Compound & Symmetry & System & Theory & net magnetization [μB per atom] \\
\hline
BaLaNiRuO$_{6}$ & I$\bar{4}$, No. 82 & (100) face, 8.3 Å thick layer & r2SCAN & 0.50 \\